1. hydrogen-terminated silicon (110) with one Si-H bond per top-layer atom, etch step (*Si)(*SiH)2SiH + HCl(g) → (*SiH)2SiHCl + *SiH (HCl breaking the Si-Si back bond), 1.25 nm² cell: r²SCAN+rVV10 (remark: its k-points omit Γ, so the gap may be too wide) energy of the highest occupied state of the initial slab, referenced to vacuum -5.31 eV, lowest unoccupied level of the slab relative to the vacuum level before reaction -3.23 eV
2. methylated amorphous SiO2 (a model of SiOCH), with 2.8 Si-CH3 and 1.4 OH per nm², full inhibitor layer of benzotriazole (bound by benzotriazole + OH* → C6H4N3* + H2O), 1.45 nm² cell, 0.7 molecules per nm²: r²SCAN+rVV10 (remark: another form might fill its gaps; one patch of a glass that a learned potential made; the full layer is unfavourable at 200 °C and 100 Pa; the slab may have a lower form; this layer may not form) slab HOMO energy vs. vacuum -5.94 eV, conduction-band edge of the slab with respect to the vacuum level -2.41 eV